Computed values

bare h-La<sub>2</sub>O<sub>3</sub>(0001), surface O atom (bonded to 3 La, and to Mo of the adsorbate; 0.1 Å below the adsorbate-free surface's top heavy atom) beside the adsorbed product of the step MoO2Cl2 → MoO2Cl* + Cl*, coverage 0.83 per nm² by HSE06 ΔSCF on r2SCAN+rVV10 geometries (remark: its lab check passed, but had no case like this; the product may have lower forms; a little less sure, as it converged slowly) -> binding energy E<sub>b</sub> of the oxygen 1s level with respect to the vacuum level of the surface without adsorbates (calibrated to one measured line) 533.51 eV
interstitial C near the interface of SiO2 on the polar faces of 4H-SiC, 3.3 Å into the amorphous SiO2 from interface 1, the Si face, (0001), of 4H-SiC against SiO2, bonded to 1 O + 1 Si at charge +2, bonded to 1 O + 2 Si at charge -2 by hybrid DFT (HSE06) (remark: one site in one model; includes a wider rearrangement of the stack; this method missed its lab check) -> Hubbard U of the defect level, U_eff, with q = +1 as the middle charge state 0.23 eV, Hubbard U of the defect level, U_eff, with q = 0 as the middle charge state 2.18 eV, Hubbard U of the defect level, U_eff, with q = -1 as the middle charge state 1.31 eV
the reactant complex of the gas-phase reaction Al(CH3CH(CH3)O)(CH3)2 + cyclo[NHSiH2NHSiH2] → Al(NHSiH2NHSiH2CH3)(CH3CH(CH3)O)(CH3), singlet; second reactant: a molecular model of a silazane ring of two Si; surface modeled: silicon nitride by ωB97X-D3(BJ) -> Al-C internuclear distance for the bond broken in going from reactants to products 1.97 angstrom, MBO of the Al–C bond that breaks in the reaction 1.11, Si-N internuclear distance for the bond broken in going from reactants to products 1.80 angstrom, MBO of the Si–N bond that breaks in the reaction 0.90, Al–N distance (bond formed in the reaction) 2.02 angstrom, Mayer bond order of the Al–N bond formed in the reaction 0.51
a-GaZnO (Ga:Zn = 1:5), Zn atom (bonded to 4 O; 3.38 Å from the defect) at an O vacancy (charge 0; the missing O was bonded to 2 Ga and 1 Zn; nearest metals Ga at 1.4 Å, Ga at 1.6 Å, Zn at 1.7 Å, Zn at 3.3 Å and Zn at 3.4 Å) by DFT (r2SCAN) (remark: such values missed their lab check; a learned potential made the glass) -> ⁶⁷Zn quadrupole coupling constant (C_Q) 15.4 MHz, asymmetry η<sub>Q</sub> of the quadrupole coupling tensor 0.54
amorphous 5:1:3 indium-gallium-zinc oxide, In atom (bonded to 6 O; 3.48 Å from the defect) at interstitial H (charge -1; as a hydroxyl; nearest metals Zn at 2.6 Å, In at 2.6 Å, Zn at 3.0 Å, In at 3.0 Å and In at 3.2 Å) by LAK on r2SCAN geometries (remark: such values missed their lab check, which had only other elements; a learned potential made the glass; it may ionize in a larger cell; metals trap two of the electrons, and in HSE06 such forms are almost never as stable as charge +1; includes a lasting rearrangement of the glass) -> ¹¹⁵In quadrupolar coupling constant C_Q -159 MHz
Si–O bond cleavage in Si(NH<sub>2</sub>)(OH)<sub>2</sub>-OSiH<sub>3</sub> (silicon oxynitride cluster model) via acid hydrolysis with H<sub>3</sub>O⁺ in water, 3 further explicit waters, etchant at 1 mol/L, associative path by ωB97M-V/SMD//B3LYP-D4 (remark: this method missed its lab check) -> ΔE<sub>elec</sub> of the reactant complex vs. separated reactants -81.8 kJ mol⁻¹, ΔE‡_el (separated reactants → TS1, Si-O bond formation) -80.1 kJ mol⁻¹, ΔE<sub>el</sub> (separated reactants → INT1 adduct) -92.7 kJ mol⁻¹, electronic energy of TS2 (H transfer) relative to the separated reactants -76.5 kJ mol⁻¹, electronic energy of the addition intermediate Int2 relative to the separated-reactant asymptote -77.0 kJ mol⁻¹, electronic energy of TS3 (H transfer) relative to the separated reactants -57.8 kJ mol⁻¹
beta-Ga<sub>2</sub>O<sub>3</sub> (space group C2/m, #12), Ga-site K (KGa), on the 4i site with 6 O neighbours at a mean 2.00 Å by hybrid DFT (HSE06) (remark: a lower state may be missing; the host's gap may be too narrow) -> charge-state transition level (-/2-) referenced to the VBM 1.61 eV, charge-state transition level (-/2-) under the CBM 2.61 eV
gas-phase dissociative ionization e⁻ + CoCl2(PMe3) → CoCl2⁺ + PMe3 + 2 e⁻ by PBE0-D3(BJ)//ωB97X-D3(BJ) (remark: not checked against measurements) -> thermodynamic energy threshold E<sub>thr</sub> at 0 K 11.83 eV
low-quartz SiO<sub>2</sub> (0001) surface covered with geminal silanols at 9.7 OH groups per nm², etch step (*O)SiCl3 + HCl(g) + H2O(g) → *OH + H2O(g) + SiCl4(g) (HCl breaking the last Si-O back bond, with H2O as the proton's relay; once the site has reacted with 1 HCl), 1.44 nm² cell by transition-state theory on HSE06-D3(BJ)//r2SCAN+rVV10 (remark: r2SCAN+rVV10 missed its lab check on barriers; a lower adsorbed state, with the proton already passed, may exist) -> log₁₀[k(25 °C)/s⁻¹] for reaction from the adsorbed complex -8.4, log₁₀[k(250 °C)/s⁻¹] for reaction from the adsorbed complex 0.6, log₁₀[k(600 °C)/s⁻¹] for reaction from the adsorbed complex 5.4
W substituting for Al at the Σ3 (111)[1-10] symmetric tilt grain boundary in CsCl-type RhAl, one solute atom per 0.61 nm² by DFT (r2SCAN) (remark: not checked against measurements; the fracture surfaces are metastable) -> Rice-Wang ΔW<sub>sep</sub> per solute, no solute migration to a better surface site after cleavage (< 0 embrittling) -0.95 eV, ΔW<sub>sep</sub> per unit area, no solute redistribution after cleavage -0.25 J/m², surface segregation energy from a substitutional site in bulk RhAl, solute left at its as-cleaved site (negative if bound) -1.48 eV
cubic SiC (space group F-43m, #216), slip by 1/2[1-10] on the (110) plane by LDA on r2SCAN geometries (remark: not checked against measurements) -> unstable stacking fault energy γ<sub>usf</sub> with relaxation only normal to the slip plane 5039 mJ/m²
gas-phase dissociation Mg(NH2)(OiPr)⁻ → Mg(NH2)⁻ + OiPr by ωB97M-V//ωB97X-D3(BJ) (remark: not checked against measurements) -> dissociation energy D_0 3.33 eV
gaseous NbFCl3⁻, triplet, anion of: trichlorofluoroniobium by B2GP-PLYP-D3(BJ)//ωB97X-D3(BJ) (remark: the singlet is spin-contaminated, so the true gap is probably about twice this) -> relative electronic energy of the singlet (triplet = 0) 0.37 eV
gas-phase diatomic BeCl dissociating to Be + Cl by B2GP-PLYP-D3(BJ)//ωB97X-D3(BJ) (remark: not checked against measurements) -> D_0 3.99 eV
gaseous Lu(OH)2, name: dihydroxolutetium by ωB97M-V//ωB97X-D3(BJ) -> energy change of the cation on relaxation from the neutral geometry -0.10 eV, anion energy change on optimisation from the neutral molecule's geometry -0.04 eV
hexagonal niobium nitride (NbN) (space group P-6m2, #187), neutral Nb vacancy (VNb), rich limits set by the pure elements or spontaneous vacancies, ignoring other compounds by DFT (r2SCAN) (remark: not checked against measurements) -> E<sub>f</sub> (Nb-rich) 3.69 eV, E<sub>f</sub> (N-rich) 1.03 eV